Simulation summary

Calculations on N2H4(ads) → NH2NH(ads) + H(ads) on Ru(0001) at an O precoverage of 11.8 nm⁻² (slab area 1.02 × 10⁻¹⁴ cm² per cell) with RPBE//rev-vdW-DF2 (remark: not checked against measurements) yield a reaction energy for separately adsorbed reactants and products of 0.45 eV.
Calculations on the dissociation step cyclo[CH(SiI2)CHCHCHCH]_ads → Cp_ads + SiI2_ads on a tetragonal MoSi2(112) slab terminated by Si with optB88-vdW//rev-vdW-DF2 (remark: not checked against measurements; the surface itself rearranges; a pose with a barely broken bond is lower) yield a reaction energy for separately adsorbed reactants and products of 0.54 eV.
Calculations on the etch step (*N)2GeF2 + HCl(g) → (*N)GeClF2 + *NH (HCl breaking the Ge-N back bond; once the site has reacted with 1 HF; Ge in place of the reacting Si atom; the site also has a dative bond to *NH2) on β-Si3N4(0001) with a mixed termination of 6.0 NH2 nm⁻² and 6.0 NH nm⁻² (simulation box with 1.50 nm² in-plane area) with RPBE//r2SCAN+rVV10 (remark: not checked against measurements; other bonds change too) yield an energy change on forming the product from the separated reactants at the most favourable site identified of -0.82 eV.
Calculations on the reaction [C2H5O]* + Mo(cht)(CO)3 → [C2H5O]Mo(cht)(CO)2* + CO (Mo(cht)(CO)3 = tricarbonyl(cycloheptatriene)molybdenum) at a full inhibitor layer of ethanol (bound by EtOH → C2H5O* + ½ H2; 5.9 per nm²) on bare Mo(110) surface (1.54 nm² of surface per supercell) with r2SCAN+rVV10 (remark: not checked against measurements; a spectator ligand has slipped on or left its metal) yield a reaction energy between isolated reactants and isolated products of 0.78 eV.